Calculated properties

formula; case; theory; remark; result
a free-standing (0001) film of 6 cation layers cut from wurtzite (P63mc) AlN; 2×2 cell, with 3 × (F⁻ added on the positive face and H⁺ added on the negative face) per 33 Å² cell; r2SCAN on r2SCAN+rVV10 geometries; "not checked against measurements; the bare film is only metastable"; energy change from the bare film (per pair of charges put on the faces, taking up HF, negative if favorable) -5.457 eV
N/Cu(110) at a coverage of 11.2 atoms/nm²; recoil ejection of N from the surface, nitrogen at the very top of the slab, attached through 4 N–Cu bonds, recoiling perpendicularly outward, 0 K, 0.72 nm² cell; r2SCAN molecular dynamics; "this method missed its lab check on differences between elements' cohesive energies; from the kinematics of one elastic head-on hit from behind, so not a sputtering threshold"; "minimum He ion energy to give the threshold recoil 8.69 eV; minimum Ne ion energy to give the threshold recoil 6.21 eV; minimum Ar ion energy to give the threshold recoil 7.82 eV; minimum Kr ion energy to give the threshold recoil 12.2 eV; minimum Xe ion energy to give the threshold recoil 17.3 eV; minimum electron energy to give the threshold recoil 37.0 keV"
*CH3CHCH → *CH2CHCH + *H over Rh(100); -; rev-vdW-DF2; not checked against measurements; reaction energy (each species adsorbed separately) -0.37 eV
indium zinc oxide (amorphous, 1 In per 1 Zn); "Zn atom (bonded to 4 O; 3.18 Å from the defect) at an O vacancy (charge +2; the missing O was bonded to 4 In; nearest metals In at 2.2 Å, In at 2.3 Å, In at 2.4 Å, In at 2.8 Å and Zn at 3.2 Å)"; LAK on r2SCAN geometries; "such values missed their lab check; a learned potential made the glass"; quadrupole coupling C_Q of ⁶⁷Zn 34.5 MHz
β-Si3N4(0001) functionalized with NH2 at 6.0/nm² and NH at 6.0/nm²; band of the Si-N stretch of NH2 bonded to Si (2 modes per cell) at the reacting site after the step N-H* + Si(nPr)Cl3 → N-Si(nPr)Cl2* + HCl, A_cell = 1.5 nm²; r2SCAN+rVV10; "such values missed their lab check in r2SCAN+rVV10; the product may have lower forms"; "harmonic wavenumber (intensity-weighted mean) 842 cm-1; harmonic wavenumber with D in place of H 805 cm-1"
SiO2(101) (α-cristobalite, 4.9 Cl/nm²); "etch step (*O)2SiCl2 + HF(g) → (*O)SiCl2F + *OH (HF breaking the Si-O back bond; once the site has reacted with 1 HCl), 1.63 nm² slab model"; rev-vdW-DF2//r2SCAN+rVV10; not checked against measurements; "adsorption energy before reaction (negative if bound) -0.19 eV; reaction energy (from the separated reactants to the product) 0.28 eV; reaction energy (from the separated reactants to the product, at the best site found) -0.55 eV"
thermal ALD of Ru on Ru(0001) from [RuCl2(CO)3]2, then AlH3(N(CH3)3); doses: 10 Pa for 2 s then 100 Pa for 10 s, with 5 s purges; a mean-field microkinetic model on r2SCAN+rVV10//rev-vdW-DF2 (worse than guessing on published processes); "this model missed its lab check; the model has no sink for the precursor's carbon, so any that stays limits growth; some by-products' volatility is assumed; saturation is unsure, as dense layers rebuild the surface; the cycles deposit an excess of the co-reactant's metal, off the film's composition, with solid C favoured; the co-reactant alone keeps depositing its own metal; the outcome rests on a by-product's vapour pressure, which is very unsure"; net Ru growth per cycle (400 °C) 10 atoms/nm²
unsupported 8-cation-layer (011) slab cleaved from ferroelectric o-HfO2 (Pca21); polar c axis, 1 O replaced with F (2 F per O) on each face of a 37 Å² surface cell; r2SCAN+rVV10; "not checked against measurements; the bare film is only metastable; it may have no barrier to the lower form; only metastable"; change in ionisation energy from the bare film (from the bulk band edge, mean of both faces) 1.85 eV
one Cl atom on free-standing monolayer h-BN with a Stone-Wales defect; the relaxed defect's two sides differ, and one is called the upper, where it lands from above; r2SCAN+rVV10; "bonds of the sheet break open; new bonds form within the sheet; the atom heals the defect"; "height above the sheet's mid-plane 2.57 Å; Bader charge of Cl -0.31 e; magnetic moment in the PAW sphere of Cl 0.50 μB; shortest distance from the guest Cl to the sheet's N 2.55 Å; largest displacement of an atom of the sheet 1.05 Å; net spin moment 1 μB"
the aqueous cleavage of the Si-Ge bond of SiH2(GeH3)-GeH3 (a cluster model of SiGe) by HF2⁻; 2 further explicit waters, etchant at 1 mol/L, an alternative to the lowest path found, associative path; LC-ωPBE-D3(BJ)/SMD//B3LYP-D4; "this method missed its lab check; ωB97M-V's barriers for Ge and SiGe are far above those from measured etch rates"; Gibbs energy barrier at 25 °C (largest rise from the reactants or any minimum reached first) 108.1 kJ/mol
monoclinic HfO2(010) between TiN(001) electrodes; "added F atom (bonded to 5 Ti at 2.27 to 2.34 Å; in the electrode's outer plane) at F on N's site (in the electrode's outer plane) in a stack"; r2SCAN ΔSCF; "atoms' shifts narrowly missed their lab check; one small model of the interface; the stack has a lower, rebuilt form; the oxide's binding energies are probably too high"; core-level F 1s binding energy (from the Fermi level, calibrated to one measured line) 686.24 eV
reaction H2* → 2 H* on Si-terminated tetragonal WSi2(112) precovered with 12.1 Si per nm²; lateral cell area: 1.24 nm²; optB88-vdW//rev-vdW-DF2; "not checked against measurements; the surface itself rearranges"; reaction energy (each species adsorbed separately) -0.48 eV
bare Ge(100) p(2×2) surface with tilted dimers; "C atom (in C6H18HfN3; bonded to 3 H and N; C-N 1.45 Å; one of 2 alike) of the adsorbed product of the step Hf(NMe2)3* → Hf(NMe2)2* + NMe2* (earlier: Hf(NMe2)4 dissociates at its bond to NMe2), coverage = 0.78/nm2"; HSE06 ΔSCF on r2SCAN+rVV10 geometries; "not checked against measurements; the product may have lower forms"; core-level C 1s binding-energy shift (relative to C bonded to 3 H and N in gaseous Hf(NMe2)4, a mean over 8 such atoms) -0.50 eV
interstitial hydrogen in amorphous indium gallium zinc oxide (In:Ga:Zn = 2:1:1); avg. over sites; HSE06 (relaxed in HSE06) + transition-state theory with r2SCAN prefactors; "a learned potential made the glass; not checked against measurements; in r2SCAN it would probably ionise first at some sites"; log10 of the lowest-barrier hop's rate per second (charge -1, H moves among the metals, at 100 °C) 2.7
glassy GeS2; reaction Ge-S + H2 → Ge-H + H-S of one molecule with one Ge-S bond, single site chosen for a low-energy product: bond length 2.14 Å, Ge under attack with 3 S neighbors, departing S with 2 Ge neighbors and a bond angle of 104°; PBE0-D3(BJ) on r2SCAN+rVV10 geometries; "the same calculation in r2SCAN+rVV10 missed its lab check on reaction energies; a learned potential made the glass; the attacked bond doesn't fully break"; reaction energy (from the free gas and the empty glass, negative if favourable) -0.72 eV
gas-phase abstraction Ti(CH3CH(CH3)O)4 + OH → Ti(CH3CH(CH3)O)3(CH3C(CH3)O) + H2O; -; collision theory for hard spheres 5 Å across; "not checked against measurements; no saddle was found, and the real rate may be far lower"; "log10 of an upper bound on the rate constant in cm³ molecule⁻¹ s⁻¹ (100 °C, high-pressure limit) -9.3; log10 of an upper bound on the rate constant in cm³ molecule⁻¹ s⁻¹ (200 °C, high-pressure limit) -9.2; log10 of an upper bound on the rate constant in cm³ molecule⁻¹ s⁻¹ (300 °C, high-pressure limit) -9.2; log10 of an upper bound on the rate constant in cm³ molecule⁻¹ s⁻¹ (400 °C, high-pressure limit) -9.1"